DFT results

α-quartz SiO2 in P3_221, B-N pair (B_{Si}–N_{O}), charge +1, spin 1/2, about C1 symmetry, nucleus: Si with 3 O at 1.59 to 1.60 Å and 1 N at 1.89 Å, 1.89 Å from the atom with the most spin
functional: DD-PBE0 on HSE06 geometries
net spin within the atom's Voronoi cell: -0.001 electrons

amorphous oxide with a metal composition of In:Ga:Zn = 2:2:1, Ga atom (bonded to 4 O at 1.79 to 1.88 Å), non-defective cell, melt-quench realization 1
functional: r2SCAN with semicore states
remark: such values missed their lab check; a learned potential made the glass
⁷¹Ga quadrupole coupling C_Q (eQV_zz/h): -25.8 MHz

gaseous Si2H5, name: disilanyl radical
functional: PBE0-D3(BJ)//ωB97X-D3(BJ)
AIE: 7.73 eV

4H-SiC in P6_3mc, N-O pair (N_{i}–O_{i}), ground-state structure at each charge state q
functional: DFT-HSE06
remark: not checked against measurements
lowest eigenvalue of the elastic dipole tensor in charge state +1, with the Fermi level at the VBM (positive for lattice expansion): 10.4 eV
middle of the three eigenvalues of the elastic dipole P, charge state q = +1, Fermi level pinned at the VBM, P > 0 for expansion: 15.3 eV
most positive principal value of the elastic dipole tensor for charge state +1, Fermi level pinned at the VBM (positive for an expansive defect): 49.7 eV

GaN (wurtzite), Sc content 29.2% of cation sites, σ = 0, Ga34Sc14N48 SQS (one configuration), homogeneous P reversal, wurtzite → h-BN-like → inverted wurtzite
functional: DFT-PBEsol
remark: not checked against measurements
energy barrier to polarisation reversal, ΔE_b: 215.6 meV per formula unit
end-point energy difference of the switching path (final minus initial) at fixed dopant arrangement: 1.0 meV per formula unit

5-layer stack of BN in Ab Bc Cb Ac Ca stacking, site order: bottom to top, uppercase = anion
functional: HSE06-D3(BJ) on r2SCAN+rVV10 geometries
remark: not checked against measurements
potential step (top vacuum minus bottom vacuum): -5.2 mV
2D electric polarization along the upward surface normal: -0.046 pC/m

wurtzite Al0.67Sc0.33N(0001) film sandwiched between N-terminated ZrN(111) electrodes under short-circuit conditions, 8-cation-plane alloy slab with ordered zigzag chains of the minor cation, ZrN in the NaCl structure epitaxially strained to the slab, atomically abrupt contacts, no domain walls
functional: LDA on r2SCAN+rVV10 geometries
remark: the same calculation in r2SCAN+rVV10 missed its lab check; an electrode reconstructed; includes any change in the interface's bonding
n-type Schottky barrier for P away from the electrode relative to P toward it: 0.70 eV

H_O (one H on an O site) in amorphous In-Ga-Zn oxide with In:Ga:Zn = 1:2:1, H attached to both Ga (1.74 Å) and In (1.90 Å), 2.46 Å from the closest O, charge state q = +1
functional: DFT-r2SCAN
remark: a learned potential made the glass; this method's wavenumbers just missed their lab check
top harmonic frequency among the H vibrations: 1523 cm-1
Bader charge of the hydrogen atom: -0.44 e

gas-phase dissociative ionization e⁻ + HfI(NMe2)2 → Hf(NMe2)2 + I⁺ + 2 e⁻
functional: B2GP-PLYP-D3(BJ)//ωB97X-D3(BJ)
remark: not checked against measurements; includes a large, rough spin-orbit shift
minimum energy thermochemically required for the reaction at 0 K: 14.10 eV

gaseous Cu(O2CH)2, name: bis(formato)copper
functional: ωB97M-V//ωB97X-D3(BJ)
anion energy change on relaxation from the neutral geometry (with rearrangement): -1.36 eV

Mo(CO)5 + SiH2Cl2 → Mo(SiH2Cl)Cl(CO)5 (gas phase, oxidative addition)
functional: ωB97X-D3(BJ)
molar activation entropy from infinitely separated reactants along the singlet reaction path at 1 bar and 298 K: -177.2 J/(mol K)
zero-point energy of the singlet transition state relative to the separated reactants: 3.7 kJ mol⁻¹

SiCl4 adsorbed on fluorinated β-Ga2O3(010) with 2.9 terminal and 8.7 bridging F per nm², associative (non-dissociative) adsorption at 0.73 nm⁻²
functional: RPBE-D3//r2SCAN+rVV10
remark: not checked against measurements; the surface is metastable, as it has a lower form; at best metastable, as a reacted form is lower in r2SCAN+rVV10
adsorbate binding energy E_b (more negative = stronger binding): -0.16 eV

pristine copper (111) substrate, F atom (bonded to Ta; F-Ta 1.84 Å) of intact adsorbed TaF5, coverage = 1.14/nm2
functional: r2SCAN on r2SCAN+rVV10 geometries
Q_Bader of F (ground state): -0.59 e

thermal Rh ALD on Rh(111) with ethylcyclopentadienylrhodium dicarbonyl pulsed first and NH3 second, doses: 10 Pa for 2 s then 100 Pa for 10 s, with 5 s purges
functional: a mean-field microkinetic model on optB88-vdW//rev-vdW-DF2 (worse than guessing on published processes)
remark: this model missed its lab check; the model has no sink for the precursor's carbon, so any that stays limits growth; no growth of Rh, with solid C favoured; that may be false, as this functional puts deposition too far uphill; not yet steady
net Rh gain per ALD cycle at a substrate temperature of 100 °C: 0.013 atoms/nm²
net Rh gain per ALD cycle at a substrate temperature of 200 °C: 0.048 atoms/nm²

polar orthorhombic (Pca21) HfO2 with Sr on 6.25% of the cation sites and compensating vacancies on 3.12% of the O sites, with the dopants filling adjacent cation planes in turn, normal to the polar phase's b axis, stress-free, Hf30Sr2O62 cell, lowest unconstrained path found for polarization reversal in 32 formula units
functional: r2SCAN+rVV10
transition-state cell volume normalized per cation site: 33.78 Å3
computed band gap (at the transition state): 4.11 eV

amorphous Al2O3 with 7.2 OH per nm², MoO2Br2 adsorbed on a full inhibitor layer of bis(dimethylamino)dimethylsilane (bound by SiMe2(NMe2)2 + H* → SiC4H12N* + C2H7N; 1.8 per nm²), less one molecule per cell,, 1.11 nm² cell
functional: transition-state theory on HSE06-D3(BJ)//r2SCAN+rVV10
remark: not checked against measurements; one patch of a glass that a learned potential made; the slab has a lower form; with estimated vibrations
Arrhenius activation energy E_a,des for desorption of the intact molecule, T = 400 °C: 1.70 eV
log10 of the rate coefficient for molecular desorption in s⁻¹ at 250 °C: 2.1
log10 of the rate coefficient for molecular desorption in s⁻¹ at 400 °C: 5.7
log10 of the rate coefficient for molecular desorption in s⁻¹ at 550 °C: 8.0

pristine ruthenium (0001) substrate, O atom (in CO; bonded to C) of the adsorbed product of the step Ru(dmbd)(CO)3 → Ru(dmbd)(CO)2* + CO* (dmbd = 2,3-dimethylbutadiene), coverage = 0.99/nm2
functional: RPBE ΔSCF on r2SCAN+rVV10 geometries
remark: its lab check passed, but had no case like this; the product may have lower forms
binding energy of the O 1s photoemission line (zero at the Fermi level, calibrated using one measured line): 530.29 eV

La-doped anatase TiO2 with 2 La substituting for Ti and 1 oxygen vacancy per 24 formula units, zero-stress geometry, most favorable configuration found, SG Pmm2, directions from the ideal anatase cell, a ≤ b
functional: PBEsol on r2SCAN+rVV10 geometries
remark: not checked against measurements; the anatase cell is partly reconstructed; its symmetry isn't settled
mean Born effective charge Z*_aa of Ti: 6.32 e
mean Born charge of titanium in the b direction: 6.11 e
mean Z*_cc(Ti): 5.46 e
mean Born effective charge Z*_aa of La: 4.16 e
mean Born charge of lanthanum in the b direction: 4.23 e
mean Z*_cc(La): 5.39 e

Pca2_1 ZrO2 (110) slab in vacuum (8 cation layers), polar axis: c, adsorbed H2O: 4 per face, cell area: 37 Å²
functional: r2SCAN+rVV10
remark: this method missed its lab check
surface formation energy (mean of both faces, relative to the crystal and free H2O at 0 K): -0.67 J m-2
[E(slab + n H2O) − E(bare slab) − n E(H2O)]/n: -1.482 eV

electron-impact dissociative attachment of GeH2Cl gas forming GeH2 and Cl⁻
functional: r2SCAN-D4//ωB97X-D3(BJ)
remark: not checked against measurements
minimum energy thermochemically required for the reaction at 0 K: -0.30 eV

reaction SiCl* → Cl* + Si* on Si-terminated tetragonal MoSi2(112) precovered with 4.8 Si per nm², periodic surface cell of 1.24 square nanometres
functional: rev-vdW-DF2
remark: this method missed its lab check on clean surfaces' barriers; the barrier may be far too high, as the path may not begin at the reactant's lowest pose; the surface itself rearranges; a lower path, on which other bonds change too, may exist; the clean surface's value is doubtful
coverage-induced shift of the transition-state energy from its clean-surface value, both relative to the gas phase: 0.25 eV

N at the coincidence interface of Cu(111) with N-terminated WC-type TaN(0001), 1 solute per 0.66 nm², 4:3 surface unit cell match, twist angle 30°, TaN strain -0.6% and -0.6%
functional: DFT-PBEsol
remark: the same calculation in r2SCAN missed its lab check; an idealized interface, with no sites tried inside the TaN; the fracture surfaces are metastable
Rice-Wang embrittlement energy per solute atom, signed negative for embrittlers and positive for cohesion enhancers, solute ending up on the TaN fracture surface: -0.71 eV

gaseous Co(SiCl3)(CO)4⁻, doublet, anion of: tetracarbonyl(trichlorosilyl)cobalt
functional: ωB97X-D3(BJ)
distance between the cobalt and silicon atoms: 2.237 angstrom
smallest cobalt–carbon internuclear separation (central atom to ligand): 1.779 angstrom
maximum centre-to-ligand Co–C distance: 2.082 angstrom
smallest ∠(C–Co–C): 89 degrees
largest ∠C–Co–C: 120 degrees
minimum C-Co-Si angle: 88 degrees

Mo in Im-3m, solute Ag on the (110) surface, unreconstructed vicinal (5 4 -1) surface, steps along [1-11], terrace width 11.5 Å, one Ag per 8.1 Å of step length, relative to Ag substituting for a surface-layer Mo atom at the terrace center
functional: DFT-PBEsol
remark: not checked against measurements
site energy for substitution of a step-edge Mo atom: -0.34 eV
substitutional site energy at a surface-layer Mo position at the step bottom: 0.83 eV
energy of the adatom site at the step, with the extra Mo atom at its bulk chemical potential: -0.49 eV
site energy of the solute adsorbed on the terrace, with a bulk reservoir for the extra molybdenum atom: -0.04 eV